Simulation summary

SiH2I2(ads) → SiHI2(ads) + H(ads) on Ti5Si3(0001) with mixed Si/Ti termination
functional: harmonic transition-state theory on rev-vdW-DF2
remark: this method missed its lab check on barriers; the program warned about an electronic state; an adsorbate has partly split; the barrier may be too low, as DFT didn't follow the whole path; it probably has a faster way to split
log₁₀ of the forward rate constant k_f (s⁻¹) at 200 °C: 8.8
log₁₀ of the forward rate constant k_f (s⁻¹) at 300 °C: 9.6
log₁₀ of the forward rate constant k_f (s⁻¹) at 400 °C: 10.1

reaction Cu(hfac)2(g) + H2(g) → Cu(s) + 2 Hhfac(g), Hhfac: hexafluoroacetylacetone (enol), hfac: hexafluoroacetylacetonate
functional: RPBE//rev-vdW-DF2
remark: this method missed its lab check, putting depositions too far uphill
ΔE_rxn (electronic): -0.99 eV
Gibbs reaction energy at 200 °C, all gases at 1 bar each: -1.12 eV
Gibbs reaction energy at 300 °C, all gases at 1 bar each: -1.18 eV
Gibbs reaction energy at 400 °C, all gases at 1 bar each: -1.23 eV

amorphous SiOCN containing 11 atomic percent hydrogen (modeled as Si40O40N18C10H14), reaction Si-O + HCl → Si-Cl + H-O of one molecule with one Si-O bond, local geometry of one site picked for low-energy transition and final states: 1.63 Å bond from the attacked Si (4 O ligands) to the leaving O (bound to 2 Si, 144° apart)
functional: rev-vdW-DF2 on r2SCAN+rVV10 geometries
remark: barely checked against measurements; the glass is a bond-switching model; probably about 0.2 eV too low, to judge by coupled cluster on molecules
saddle-point energy (isolated molecule + pristine glass taken as zero): 0.38 eV
barrier to reaction from the molecule's energetically most favourable state beside the bond: 0.92 eV

gaseous SnH3(hmds), name: (bis(trimethylsilyl)amido)trihydridotin
functional: ωB97M-V//ωB97X-D3(BJ)
nitrogen 2p content of the orbital vacated by vertical electron removal: 65 %
carbon 2p content of the orbital vacated by vertical electron removal: 22 %
hydrogen 1s content of the orbital vacated by vertical electron removal: 7 %
r.m.s. radius of the orbital that loses an electron on vertical ionisation: 2.0 Å

In-Ga-Zn oxide (amorphous, 2:3:1 metal atomic ratio), O atom (bonded to 2 Ga and 1 Zn; 3.51 Å from the defect) at an O vacancy (charge 0; the missing O was bonded to 2 Ga and 1 Zn; nearest metals Ga at 1.5 Å, Zn at 1.8 Å, In at 2.5 Å, Ga at 3.0 Å and Zn at 3.2 Å)
functional: HSE06 on r2SCAN geometries
remark: such values missed their lab check; a learned potential made the glass
C_Q(¹⁷O): 6.22 MHz

amorphous In-Ga-Zn oxide (In:Ga:Zn = 5:1:3), In atom (bonded to 6 O; to 7 O without the defect; 2.59 Å from the defect) at interstitial H (charge -1; as a hydroxyl; nearest metals In at 2.5 Å, In at 2.6 Å, In at 2.6 Å, Ga at 2.7 Å and Zn at 3.0 Å)
functional: LAK on r2SCAN geometries
remark: such values missed their lab check, which had only other elements; a learned potential made the glass; it may ionize in a larger cell; metals trap two of the electrons, and in HSE06 such forms are almost never as stable as charge +1
¹¹⁵In quadrupolar coupling constant C_Q: 162 MHz

gaseous InMe2(NC4H8), name: dimethyl(pyrrolidino)indium
functional: G0W0@ωB97X-D3(BJ)//ωB97X-D3(BJ)
remark: not checked against measurements
binding energy of occupied level 20, counted from the highest, with levels of like energy grouped: 27.3 eV

Si(100)-(2×1) with two F atoms per dimer, one at each end, surface Si atom (bonded to F and 2 Si, and to C of the adsorbate; 1.4 Å below the adsorbate-free surface's top heavy atom) beside reacted hexafluorobutadiene (split into C4F5 (on Si) and F (on Si)), surface coverage 0.85 nm⁻²
functional: r2SCAN on r2SCAN+rVV10 geometries
remark: other products may be lower
Q_Bader of Si (ground state): 1.46 e
q_Bader(Si) with the core hole (hole charge included): 0.54 e

insertion RhH(CO)4(g) + SiF2(g) → Rh(SiHF2)(CO)4(g)
functional: transition-state theory with Eckart tunneling on PW6B95-D3(BJ)//ωB97X-D3(BJ)
remark: the same calculation in ωB97M-V missed its lab check on rates; may be far slower at low pressure
log10 of the bimolecular rate constant in cm³/(molecule·s) at 100 °C (high-pressure limit): -25.8
log10 of the bimolecular rate constant in cm³/(molecule·s) at 200 °C (high-pressure limit): -23.4
log10 of the bimolecular rate constant in cm³/(molecule·s) at 300 °C (high-pressure limit): -21.9
log10 of the bimolecular rate constant in cm³/(molecule·s) at 400 °C (high-pressure limit): -20.8

amorphous InGaO_x (In/Ga = 1/2), O atom (bonded to 2 In and 2 Ga at 2.00 to 2.39 Å), undefected host, quenched structure no. 4
functional: LAK on r2SCAN geometries
remark: such values missed their lab check; a learned potential made the glass
C_Q(¹⁷O): -1.94 MHz

homogeneous gas-phase protolytic reaction between PtF6 and PH3 producing Pt(PH2)F5 and HF
functional: ωB97X-D3(BJ)
remark: a species has a lower, rearranged form; a species is a high-lying triplet, not what would really form
S(products) − S(reactants) at 298 K and 1 bar: 28.4 J/(mol K)
ΔZPE_rxn: -0.6 kJ mol⁻¹

V-doped 2H-WS2 (P63/mmc) with 3.12% of W sites substituted (5.7×10²⁰ cm⁻³), layered bulk crystal, periodic neutral dopants, pristine r2SCAN+rVV10 cell, no SOC
functional: HSE06 on r2SCAN+rVV10 geometries
remark: not checked against measurements
Ω_cell × rms hole–dopant matrix element M_kk′ for k and k′ 0.57 Å⁻¹ apart at 0.52 eV from the band edge: 120 eV Å³

bare tetragonal SrTiO3(001), SrO-ended, ordered monolayer of C6H6O (R-OH → RO* + H*, R = phenyl, H* on a surface anion), 3.3 molecules per nm², 1 per cell
functional: rev-vdW-DF2
average number of bonds anchoring the adsorbate to the surface: 3 per molecule
average O(molecule)–Sr(surface) bond distance: 2.62 Å
C_ads–Sr_surf bond distance: 2.92 Å

β-gallium(III) oxide, substitutional Cd on the Ga site, charge 0, spin 1/2, on the Ga site with 6 O at a mean 2.00 Å, about C1 symmetry, nucleus: O with 3 Ga at 1.86 to 2.07 Å and 1 Cd at 2.21 Å, 4.35 Å from the atom with the most spin
functional: r2SCAN on HSE06 geometries
¹⁷O NQCC: -2.12 MHz
site spin magnetisation (Voronoi-cell integration): 0.141 electrons

InN (P63mc) with O on 6.25% of the N sites (2.0×10²¹ cm⁻³), periodic array of neutral dopants, at the undoped r2SCAN lattice, no spin-orbit coupling
functional: HSE06 on r2SCAN geometries
remark: not checked against measurements
free electrons per dopant: 1
calculated intrinsic band gap of the host material: 0.668 eV

In-Ga-Zn oxide (amorphous, 1:4:1 metal atomic ratio), O atom (bonded to 2 Ga and 1 Zn; 3.32 Å from the defect) at an O vacancy (charge 0; the missing O was bonded to 2 Ga and 1 Zn; nearest metals Ga at 1.5 Å, Ga at 1.6 Å, Zn at 2.7 Å, Ga at 3.0 Å and Ga at 3.5 Å)
functional: LAK on r2SCAN geometries
remark: such values missed their lab check; a learned potential made the glass
C_Q(¹⁷O): 2.89 MHz

polar orthorhombic (Pca21) HfO2 with N on 3.12% of the anion sites and compensating vacancies on 1.56% of the O sites, (111) film at +2% biaxial strain (Hf32O61N2 cell), homogeneous reversal with exchange of polar and spacer layer roles
functional: HSE06 on r2SCAN+rVV10 geometries
remark: another path to the same state is lower
calculated E_gap (at the transition state): 4.5 eV

4H-SiC (space group P63mc), Ga on Si's site next to a vacancy of C, 4H polytype, charge 0, spin 1/2, on the hexagonal site of Si and the quasi-cubic site of C, about Cs symmetry, nucleus: C with 4 Si at 1.87 to 1.89 Å, 4.88 Å from the atom with the most spin, mean of 2 alike
functional: PBEsol on HSE06 geometries
¹³C Fermi contact term a: 22.8 MHz
¹³C anisotropic hyperfine parameter b (A∥ = a + 2b): 2.69 MHz
site spin magnetisation (Voronoi-cell integration): 0.032 electrons

low-cristobalite SiO2(101) (single-silanol coverage: 4.9 nm⁻²), band of the rock of CH3 bonded to C (mixed with the skeletal bend at N bonded to two C and Hf; the 7th highest in wavenumber of 7 such; one mode per cell) at the reacting site after the step O-H* + Hf(NEt2)4 → O-Hf(NEt2)3* + HNEt2, 1.6 nm² per periodic cell
functional: r2SCAN+rVV10
remark: not checked against measurements; the product may have lower forms; less sure, as it couples to atoms that were held
out-of-plane IR intensity per cell: 0.2 km/mol

monoclinic hafnia (space group P21/c, No. 14), complex formed by a Hf vacancy and substitutional S on the O site, charge -1, spin 1/2, on the O site with 3 Hf at a mean 2.08 Å, about C1 symmetry, nucleus: O with 3 Hf at 2.03 to 2.18 Å, 5.01 Å from the atom with the most spin
functional: r2SCAN on HSE06 geometries
remark: this charge is never the stable one; in a test radical the isotropic part was over 25% off the all-electron value
¹⁷O A_iso: -3.44 MHz
¹⁷O anisotropic HFCC A_aniso (A∥ = A_iso + 2A_aniso): -1.87 MHz

m-zirconium dioxide, complex formed by substitutional Mg on the Zr site and substitutional Cl on the O site, charge 0, spin 1/2, on the O site with 3 Zr at a mean 2.09 Å, about C1 symmetry, nucleus: O with 3 Zr at 2.06 to 2.17 Å, 2.56 Å from the atom with the most spin
functional: DD-PBE0 on HSE06 geometries
remark: this charge is never the stable one
¹⁷O A_iso: -13.8 MHz
¹⁷O anisotropic HFCC A_aniso (A∥ = A_iso + 2A_aniso): -14.8 MHz
site spin magnetisation (Voronoi-cell integration): 0.086 electrons

bare rutile TiO2(110), ordered monolayer of the carboxylic acid C19H38O2 (R-COOH → RCOO* + H*, R = octadecyl, H* on a surface anion)
functional: optB88-vdW on rev-vdW-DF2 geometries
remark: this kind of calculation missed its lab check; sensitive to the slab's thickness; at one density or more, not every molecule is bonded to the surface; at one density or more, protons moved, so the layer isn't quite the equation's product
grafting density giving the lowest per-molecule energy (of 2.61, 3.49 and 5.23): 2.61 molecules/nm²

amorphous InZnO_x (In/Zn = 1/5), Zn atom (bonded to 4 O; 2.59 Å from the defect) at interstitial H (charge -1; as a hydroxyl; nearest metals Zn at 2.5 Å, Zn at 2.6 Å, Zn at 2.6 Å, Zn at 2.7 Å and In at 2.7 Å)
functional: r²SCAN
remark: not checked against measurements; a learned potential made the glass; it may ionize in a larger cell; metals trap two of the electrons, and in HSE06 such forms are almost never as stable as charge +1; includes a lasting rearrangement of the glass; without the cell's charged background, about 0.2 eV higher per unit of positive charge; with the core hole its sign may differ
initial-state Zn 1s core-level binding energy shift relative to the Zn average in the defect-free film: -0.23 eV
Zn 1s binding energy shift in the initial-state approximation, relative to the same atom without the defect: -0.20 eV

HfZrO4 (HZO) (space group Pc, No. 7), complex formed by a Hf vacancy and substitutional W on the Hf site, polar orthorhombic phase, Hf and Zr in alternate (001) planes, charge -3, spin 1/2, about C1 symmetry, nucleus: O with 1 W at 2.02 Å, 2 Zr at 2.15 to 2.26 Å and 1 Hf at 2.37 Å, 2.02 Å from the atom with the most spin
functional: r2SCAN on HSE06 geometries
remark: in a test radical the isotropic part was over 25% off the all-electron value
¹⁷O A_iso: -1.79 MHz
¹⁷O anisotropic HFCC A_aniso (A∥ = A_iso + 2A_aniso): -3.77 MHz